Formula  Symmetry  System  Method  Cell volume per atom [Å^3/atom]
CuIn2SnO6 (copper indium tin oxide)  P-6m2  +1% biaxial strain in the (0001) plane  PBEsol  12.6
Mg2GeSiO6  Cc  +2.4% uniaxial strain along [010]  r2SCAN  11.4
InGa2N2Sb  P3m1  -  PBE  17.7
Ni2OS  R-3m  -  PET-OMat-S (machine-learned potential)  12.4